With PET-MAD-S 1.6 (machine-learned potential), we obtain for Ga3Al2N2As3 (I-4m2) a Hill shear modulus of 56.49 GPa, an E_VRH of 142.3 GPa, a C11 of 182.6 GPa, a C12 of 44.21 GPa, a C13 of 72.24 GPa and a C33 of 146.3 GPa.
Calculations on InB4P4Sb (Imm2) with PET-OMAD-S (machine-learned potential) yield a bulk modulus K of 121 GPa.
Calculations on InGa5P6 (Pmm2) with LAK yield a calculated lowest direct band-gap energy E_dir of 2.182 eV.
Calculations on Sc3Al (I4/mmm) (at the lattice parameters of Sc3Ga) with DFT (r2SCAN) yield a calculated VBM–CBM gap of 0.00 eV.
Calculations on LiScIrAs (F-43m) with DFT-PBEsol yield an average DOS within approximately ±0.2 eV of the Fermi level of 0.076 states/eV per atom, a Hill shear modulus of 56.04 GPa, an E_VRH of 147.3 GPa, a C11 of 173.2 GPa, a C12 of 111.9 GPa and a C44 of 83.89 GPa.
Calculations on MoZr2C3 (P3m1) with DFT (r2SCAN) yield an average DOS within approximately ±0.2 eV of the Fermi level of 0.605 states/eV per atom.
With DFT-PBEsol, we obtain for Hf2NbGe (P4/mmm) an atomic volume of 18.4 A^3/atom.
Calculations on Sc2TiSe4 (Cmmm) (on the lattice of Sc2HfSe4) with HISS yield a calculated VBM–CBM gap of 0.00 eV.